According to r²SCAN+rVV10, Y2CoSe2F4 (space group P3m1) has a net magnetic moment μ of 0.00 μB/atom. At the r2SCAN meta-GGA level, Cu5InO4 (space group P2/c) shows a net magnetic moment μ of 0.00 μB/atom.